First-principles data

When an ordered monolayer of the sulfonic acid C4H10O3S (R-SO3H → RSO3* + ½ H2, R = butyl) on clean Cu(100) single-crystal surface (3.94 molecules/nm², 1 per cell) is calculated with BEEF-vdW on rev-vdW-DF2 geometries (remark: this kind of calculation missed its lab check; such changes were mostly too negative), the work function shift ΔΦ on coating is -1.81 eV.